B3LYP-D4/C-PCM run on intermediate in the aqueous cleavage of the Si-Cl bond of Si(SiH3)3-Cl (a cluster model of silicon after a halogen's etch) by HF2⁻, 6 further explicit waters, etchant at 1 mol/L, associative path; at this point: adduct finished: Si(central)–Cl(leaving) bond length = 2.591 Å, new Si–F bond length = 1.783 Å, ∠(new ligand–central atom–leaving group) = 180 degrees